DFT results

rev-vdW-DF2 predicts that the reaction WO2Cl2* → WOCl2* + O* on Si-terminated tetragonal WSi2(112) precovered with 14.5 Si per nm² (1.24 nm² cell) (remark: this method missed its lab check on clean surfaces' barriers; the surface itself rearranges; the saddle has no imaginary mode on a rigid slab; the search may have missed a lower arrangement of the layer; the saddle is mainly another motion than the bond's breaking) has a forward barrier Ea,fwd, referenced to the adsorbed reactant of 0.77 eV.
LC-ωPBE-D3(BJ)/SMD//B3LYP-D4 gives the aqueous oxidation of the Si-Sb bond of SiH2(OH)-SbH2 (a cluster model of antimony-doped silicon) by H2O2 with NH3 (stepwise oxidation by 1 molar preassociated etchant with 3 added explicit waters) (remark: this method missed its lab check; in ωB97M-V/SMD it lies below a neighboring minimum, so is no barrier from that side) a Gibbs energy at 25 °C of the second transition state, where the silicon–antimony bond breaks, referenced to infinitely separated reactants of 34.4 kJ/mol.
r2SCAN+rVV10 predicts that the reaction Si-C + CH3OH → Si-OCH3 + H-C of one molecule with one Si-C bond in non-crystalline SiC hydrogenated to 42 at.% H (cell formula Si40C44H60) (at one 1.88 Å bond picked as typical, with the attacked Si bonded to 3 C and 1 Si, and the leaving C to 2 H and 2 Si at angles of 101°, 113° and 116° to the bond, in the product) (remark: the glass is a bond-switching model) has a Bader charge on the attacked Si atom of 2.15 e, a QTAIM charge of the leaving C atom of -0.72 e, an atoms-in-molecules (AIM) net charge of the molecule's oxygen of -1.43 e and an atoms-in-molecules (AIM) net charge of the transferred hydrogen of 0.05 e.
HSE06 hybrid DFT gives interstitial H in amorphous In-Ga-Sn-Zn oxide (In:Ga:Sn:Zn = 2:1:1:2) (145-atom sample no. 6, Fermi level at the conduction band minimum, against ½H2) (remark: a learned potential made the glass; the activation energy is too high, to judge by measurements on In-Ga-Zn oxides) a formation plus migration energy for long-range diffusion, from the lowest-energy site, charge state +1 of 0.13 eV.